First-principles data

B4NP2As (space group Cm, monoclinic), (010) slab, thickness t = 7.6 Å
functional: r2SCAN meta-GGA
valence band maximum below the vacuum level: 5.7 eV